Computed values

optPBE-vdW gives GeSbSe3 [R-3] (remark: doubtful: the gap is so narrow that the bands may be crossed or inverted) a calculated lowest direct band-gap energy E_dir of 0.130 eV. GGA-PBEsol predicts that BeAg₂SnTe₄ [#121] has a bulk modulus B0 of 49 GPa. AM05 predicts that Rb₃Na₂I₅ [#71] has a volume per atom of 42.7 Å³ per atom. LAK predicts that TiTa₂Ir [#131] has an E_f of -0.61 eV/atom.